First-principles data

We ran r²SCAN on the (0001) face of rhombohedral Fe9 Zn1 (space group R-3m, No. 166) and found that its γ_surf is 2.21 J/m2.
When the (100) face of monoclinic C4 Co1 La3 (space group C2/m, No. 12) (nonmagnetic calculation) is calculated with r²SCAN+rVV10, the γ_surf is 1.32 J/m2.